Computed values

Task: estimate the MACE-MPA-0 (machine-learned potential) result for PuIn2 (space group #227).
Answer: isotropic shear modulus μ (Hill approximation) 32.06 GPa, VRH Young's modulus 80.16 GPa, elastic constant C11 99.66 GPa, elastic constant C12 30.42 GPa, elastic constant C44 30.45 GPa and Poisson's ratio (Hill) 0.250

Q: What does SevenNet-l3i5 (machine-learned potential) give for Ta5VRhSb (space group #25)?
A: The isotropic shear modulus μ (Hill approximation) is 48.41 GPa, the VRH Young's modulus is 133.5 GPa, the Poisson's ratio (Hill) is 0.379, the longitudinal wave velocity of the polycrystalline aggregate is 4.216 km/s, the vt (polycrystal) is 1.864 km/s and the Debye temperature (elastic) is 240.9 K.

Task: estimate the MACE-MPA-0 (machine-learned potential) result for PbPd6Bi (space group Cmmm) (Cmmm order).
Answer: isotropic shear modulus μ (Hill approximation) 38.89 GPa, VRH Young's modulus 106.0 GPa, ω_max(Γ) of the simulation cell 156.0 1/cm, ΔE vs. P4/mmm order 2.711 meV/atom, Poisson's ratio (Hill) 0.363 and longitudinal wave velocity of the polycrystalline aggregate 3.828 km/s

Q: What does MACE-MPA-0 (machine-learned potential) give for CaGeC2O6 (space group #148)?
A: The isotropic shear modulus μ (Hill approximation) is 27.05 GPa, the VRH Young's modulus is 72.22 GPa, the elastic constant C11 is 138.9 GPa, the elastic constant C12 is 65.93 GPa, the elastic constant C13 is 51.27 GPa and the elastic constant C33 is 78.26 GPa.

Q: What does SevenNet-l3i5 (machine-learned potential) give for CuSnGeO5 (space group #15)?
A: The isotropic shear modulus μ (Hill approximation) is 40.36 GPa, the VRH Young's modulus is 106.5 GPa, the Poisson's ratio (Hill) is 0.320, the longitudinal wave velocity of the polycrystalline aggregate is 5.234 km/s, the vt (polycrystal) is 2.696 km/s and the Debye temperature (elastic) is 387.1 K.

Q: What does PET-OMat-S (machine-learned potential) give for YbAu2 (space group #227)?
A: The isotropic shear modulus μ (Hill approximation) is 15.94 GPa, the VRH Young's modulus is 45.60 GPa, the elastic constant C11 is 125.1 GPa, the elastic constant C12 is 102.2 GPa, the elastic constant C44 is 19.90 GPa and the Poisson's ratio (Hill) is 0.431.

Q: What does EAM (force field) give for TaCuAl (space group #74) (remark: doubtful: it relaxed to a cell whose proportions differ from the given one's by over 8%)?
A: The isotropic shear modulus μ (Hill approximation) is 38.38 GPa, the VRH Young's modulus is 104.2 GPa, the Poisson's ratio (Hill) is 0.358, the longitudinal wave velocity of the polycrystalline aggregate is 4.188 km/s, the vt (polycrystal) is 1.972 km/s and the Debye temperature (elastic) is 266.6 K.

Q: What does PET-OMat-S (machine-learned potential) give for V2Au3Zn (space group P4/mmm) (remark: not the ground state)?
A: The isotropic shear modulus μ (Hill approximation) is 43.46 GPa, the VRH Young's modulus is 116.9 GPa, the elastic constant C11 is 150.7 GPa, the elastic constant C12 is 105.4 GPa, the elastic constant C13 is 110.9 GPa and the elastic constant C33 is 179.4 GPa.